{"compound": "amorphous InGaZnO4 (cooled at 3 K/ps)", "system": "H atom (neighbours Ga at 1.63 Å (which has 3 O), In at 2.13 Å (5 O); nearest O at 2.55 and 2.68 Å) at interstitial H (charge -1; as H on metal; nearest metals Ga at 1.6 Å, In at 2.1 Å, Zn at 2.6 Å, Zn at 3.2 Å and Zn at 3.3 Å)", "method": "HSE06 on r2SCAN geometries", "remark": "such values missed their lab check, which had only other elements; a learned potential made the glass; usually not the lowest form at this charge; includes a lasting rearrangement of the glass", "²H quadrupole coupling constant C_Q [MHz]": 0.057, "EFG asymmetry parameter η": 0.43}